LaTa₂Fe₃(110) surface [P4/mmm, no. 123], t_film = 8.6 Å; DFT-HSE06 (remark: doubtful); work function: 3.54 eV
ordered Mg₀.₅Zn₀.₅S(110) surface [I4̄2d, no. 122], t_film = 5.9 Å; DFT-PBEsol; electron affinity: 3.28 eV
ordered In₀.₈₇₅Al₀.₁₂₅As₀.₃₇₅Sb₀.₆₂₅ [P3m1, no. 156], neutral antimony self-interstitial, calculated in a cell of 48 atoms; DFT-r2SCAN; largest shift of a host atom: 1.455 Å
BaPd2SnSb [P21/m]; BEEF-vdW (remark: doubtful: it includes the strain energy of another functional's geometry); formation energy: -0.75 eV per atom
LaYRh2Ge4 [C2/m], Pb substituting for Ge (site 2 of 3), 1 in 16; DFT-r2SCAN (remark: doubtful: a label or description may not fit the structure that was computed); lattice constant a: 16.79 Å
ScCu2AlGa2 [Cccm]; DFT-HSE06; density of states within about 0.4 eV of the Fermi level: 0.244 states/eV per atom; highest zone-centre vibration of the computed cell: 418.3 cm⁻¹
Ba₂AlSbO₆ [Fm3̄m, no. 225], cadmium at the aluminum position, 1/4 substitution; DFT-PBEsol; substitution energy: 6.77 eV
Mg₃Rh₂PdIn₃ [P6̄2m, no. 189], silver at the rhodium position, 1/6 substitution; DFT (LDA); density of states within about 0.4 eV of the Fermi level: 0.435 states/eV per atom
NbTi₃O₈ [Immm, no. 71]; DFT-r2SCAN; lattice constant a: 5.962 Å; lattice constant b: 6.565 Å; lattice constant c: 6.612 Å
Co2PdNi [I-4m2]; BLYP; theoretical band gap: 0.00 eV
CaY₂ZrO₆ [R3, no. 146], lanthanum at the yttrium position (site 2 of 2), 1/8 substitution; DFT-r2SCAN; lattice constant a: 5.729 Å; lattice constant c: 15.00 Å; mean distance from the doped site to its 6 nearest neighbours: 2.427 Å; change in volume per atom: 1.078 %
Sr3Al2Sn4 [C2/m], In substituting for Al, 1 in 6; DFT-r2SCAN; lattice constant a: 13.26 Å; lattice constant b: 4.537 Å; lattice constant c: 9.585 Å; mean distance from the doped site to its 4 nearest neighbours: 2.914 Å; change in volume per atom: 1.299 %